Simulation summary

L12 HfAl3 [Pm-3m] by PBEsol, quasi-harmonic to first order => mean linear CTE (300–1000 K, PBEsol) 12.6 ppm/°C, α_L (directional mean, 300 K, PBEsol) 11.7 ppm/°C, GGA-PBEsol mean Grüneisen coefficient at 300 K 1.67
Heusler ScPd2Al [Fm-3m] by PBEsol, quasi-harmonic to first order => mean linear CTE (300–1000 K, PBEsol) 14.3 ppm/°C, α_L (directional mean, 300 K, PBEsol) 13.6 ppm/°C, GGA-PBEsol mean Grüneisen coefficient at 300 K 2.32
CaCeHg2 [Fm-3m] by PBEsol, quasi-harmonic to first order => mean linear CTE (300–1000 K, PBEsol) 16.8 ppm/°C, α_L (directional mean, 300 K, PBEsol) 15.8 ppm/°C, GGA-PBEsol mean Grüneisen coefficient at 300 K 1.54, isochoric thermal pressure coefficient at 300 K calculated with the PBEsol functional 2.52 MPa/K